{"formula": "3C-silicon carbide", "sg": "#216", "case": "sodium on the silicon site (Na(Si)), charge q = 0, 2S = 3", "xc": "PBEsol (partly with r²SCAN force constants) + T-matrix and Boltzmann transport", "remark": "the same calculation in r2SCAN missed its lab check; leaves out scattering by the defect's spin or reorientation; may not be converged in the phonon mesh; the change in the bonds probably reaches beyond the atoms calculated; from a small supercell, whose images affect the defect strongly", "lattice thermal conductivity at 300 K (1e17 defects/cm³) [W/(m K)]": 480, "lattice thermal conductivity at 300 K (1e18 defects/cm³) [W/(m K)]": 461, "lattice thermal conductivity at 300 K (1e19 defects/cm³) [W/(m K)]": 372, "lattice thermal conductivity at 300 K (1e20 defects/cm³) [W/(m K)]": 202}